Simulation summary

ordered Sc₀.₇₅Al₀.₂₅N (Pm3̄m), +4.5% biaxial strain in the (001) plane, other dimensions held | rSCAN | total energy per atom referenced to zero strain: 60.64 meV/atom | avg. in-plane stress (+ = tension): 18.14 GPa
CsKAg₂O₄ (C2), -3% biaxial strain in the (001) plane | GGA-PBEsol | total energy per atom referenced to zero strain: 5.435 meV/atom | avg. in-plane stress (+ = tension): -1.418 GPa
CoIr3Sb4Te4 (R3), +2.4% biaxial strain in the (0001) plane | GGA-PBEsol | total energy per atom referenced to zero strain: 17.50 meV/atom | avg. in-plane stress (+ = tension): 5.219 GPa
zirconium germanate (ZrGeO₄) (Cmmm), -1.5% biaxial strain in the (010) plane | LDA | total energy per atom referenced to zero strain: 10.79 meV/atom | avg. in-plane stress (+ = tension): -10.90 GPa
Ba₂SrAs₂ (P3̄m1), +1.5% biaxial strain in the (0001) plane | AM05 | total energy per atom referenced to zero strain: 2.673 meV/atom | avg. in-plane stress (+ = tension): 0.817 GPa
LaBiAl₂O₆ (Imm2), +1.5% uniaxial strain along [100] | GGA-PBEsol | total energy per atom referenced to zero strain: 2.284 meV/atom | axial stress under uniaxial loading (tensile positive): 4.467 GPa
layered perovskite Rb₂MgF₄, +3% uniaxial strain along [100] | MACE-MPA-0 (machine-learned potential) | total energy per atom referenced to zero strain: 2.653 meV/atom | axial stress under uniaxial loading (tensile positive): 1.602 GPa
silver gallium oxide (AgGaO₂) (I4̄2d), -1.2% uniaxial strain along [110] | r²SCAN | total energy per atom referenced to zero strain: 0.477 meV/atom | axial stress under uniaxial loading (tensile positive): -0.944 GPa
β-silver cadmium iodide (I4̄2m), +1.2% biaxial strain in the (100) plane | vdW-DF-cx | total energy per atom referenced to zero strain: 0.484 meV/atom | avg. in-plane stress (+ = tension): 0.186 GPa
wurtzite GaP (P63mc), -2.25% biaxial strain in the (11-20) plane, other dimensions held | GFN1-xTB (tight binding) | total energy per atom referenced to zero strain: 12.57 meV/atom | avg. in-plane stress (+ = tension): -4.126 GPa
MgNbVO₂F₈ (Cm), +3.6% uniaxial strain along [100] | r²SCAN+rVV10 | total energy per atom referenced to zero strain: 2.659 meV/atom | axial stress under uniaxial loading (tensile positive): 1.613 GPa
Ca10CuAg (I4/mmm), +1.2% biaxial strain in the (110) plane | PET-OMat-S (machine-learned potential) | total energy per atom referenced to zero strain: 1.326 meV/atom | avg. in-plane stress (+ = tension): 0.493 GPa
SiGe9 (I-4m2), +1.6% uniaxial strain along [110] | AM05 | total energy per atom referenced to zero strain: 1.658 meV/atom | axial stress under uniaxial loading (tensile positive): 1.567 GPa
Hf₂ZrS₂Se₄ (C2/m), -3% biaxial strain in the (001) plane, other dimensions held | rev-vdW-DF2 | total energy per atom referenced to zero strain: 13.72 meV/atom | avg. in-plane stress (+ = tension): -3.270 GPa
AgZnVO₄ (I4̄), +1.6% biaxial strain in the (100) plane | GGA-PBEsol | total energy per atom referenced to zero strain: 1.676 meV/atom | avg. in-plane stress (+ = tension): 1.129 GPa
anatase titanium dioxide, +1.6% uniaxial strain along [001], other dimensions held | Buckingham (force field) | total energy per atom referenced to zero strain: 1.842 meV/atom | axial stress under uniaxial loading (tensile positive): 3.229 GPa
beta-magnesium silicide, +1.2% uniaxial strain along [001] | GGA-PBEsol | total energy per atom referenced to zero strain: 1.029 meV/atom | axial stress under uniaxial loading (tensile positive): 1.312 GPa
chalcostibite copper antimony disulfide, -2.4% uniaxial strain along [010] | MACE-MPA-0 (machine-learned potential) | total energy per atom referenced to zero strain: 2.289 meV/atom | axial stress under uniaxial loading (tensile positive): -1.430 GPa
ZnAlPS (R3m), -1% biaxial strain in the (10-10) plane | PET-MAD-S 1.6 (machine-learned potential) | total energy per atom referenced to zero strain: 1.733 meV/atom | avg. in-plane stress (+ = tension): -1.466 GPa
B20 RuGe, +2% uniaxial strain along [111] | BEEF-vdW | total energy per atom referenced to zero strain: 4.589 meV/atom | axial stress under uniaxial loading (tensile positive): 5.074 GPa
Li₃NbS₃Te (R3m), +1% biaxial strain in the (0001) plane | TM | total energy per atom referenced to zero strain: -0.611 meV/atom | avg. in-plane stress (+ = tension): 0.155 GPa
In2Bi2Se5 (P-3m1), -4.5% biaxial strain in the (0001) plane | BEEF-vdW | total energy per atom referenced to zero strain: 26.29 meV/atom | avg. in-plane stress (+ = tension): -3.441 GPa
Ti₂TaW₅ (C2/m), +4.5% biaxial strain in the (001) plane, other dimensions held | PET-OMAD-S (machine-learned potential) | total energy per atom referenced to zero strain: 87.46 meV/atom | avg. in-plane stress (+ = tension): 18.03 GPa
β-tin telluride, +3% uniaxial strain along [110], other dimensions held | LDA | total energy per atom referenced to zero strain: 7.530 meV/atom | axial stress under uniaxial loading (tensile positive): 2.560 GPa